Computed values

C on Ga's site with added H near the interface of Si3N4 on the polar faces of GaN, 5.7 Å into the GaN from interface 1, the Ga face, (0001), of GaN against Si3N4 by HISS (remark: one site in one model; shallow levels aren't counted; the passivant doesn't stay bonded at the defect) -> energetically favoured charge state with EF at the top of the GaN valence band 2 e, lowest-energy charge state with the Fermi level at the GaN CBM 0.00 e
a Ga vacancy with added 2 H near the interface of Al2O3 on GaN(0001), 0.8 Å into the GaN from interface 1, the Ga face, (0001), of GaN against Al2O3 by TASK (remark: one site in one model; shallow levels aren't counted; includes a wider rearrangement of the stack) -> energetically favoured charge state with EF at the top of the GaN valence band 5 e, lowest-energy charge state with the Fermi level at the GaN CBM -1 e
a Ga vacancy near the interface of SiO2 on the polar faces of GaN, 1.2 Å into the GaN from interface 2, the N face, (000-1), of GaN against SiO2, at a site bonded to 4 N by r2SCAN (remark: one site in one model; shallow levels aren't counted; the defect moves or rebonds away from this site; includes a wider rearrangement of the stack) -> energetically favoured charge state with EF at the top of the GaN valence band 3 e, lowest-energy charge state with the Fermi level at the GaN CBM -3 e
near-interface O_i at the GaN(0001)/HfO2 interface, 1.0 Å into the amorphous HfO2 from interface 1, the Ga face, (0001), of GaN against HfO2, bonded to 2 Ga + 1 N at charge +2, bonded to 1 Ga + 2 Hf at charge -2 by HISS (remark: one site in one model; shallow levels aren't counted; includes a wider rearrangement of the stack; the defect moves or rebonds away from this site; its depth differs with its charge) -> energetically favoured charge state with EF at the top of the GaN valence band 2 e, lowest-energy charge state with the Fermi level at the GaN CBM -2 e
missing O atom near the interface of an Al2SiO5 film on GaN(0001), interface 1, GaN (0001) (Ga face)/amorphous Al2SiO5, d = 2.6 Å into the Al2SiO5, site bonded to 2 Si atoms by HSE06 (remark: one site in one model; shallow levels aren't counted; a nearby site is lower; a lower state of another sort isn't counted; includes a wider rearrangement of the stack; a lower structure may be missing) -> energetically favoured charge state with EF at the top of the GaN valence band 2 e, lowest-energy charge state with the Fermi level at the GaN CBM 0.00 e
N vacancy with added 2 H near the interface of pseudomorphic Al0.25Ga0.75N on GaN(0001), 1.0 Å into the Al0.25Ga0.75N from interface 1, the Ga face, (0001), of GaN against Al0.25Ga0.75N by TASK (remark: one site in one model; shallow levels aren't counted) -> energetically favoured charge state with EF at the top of the GaN valence band 3 e, lowest-energy charge state with the Fermi level at the GaN CBM -1 e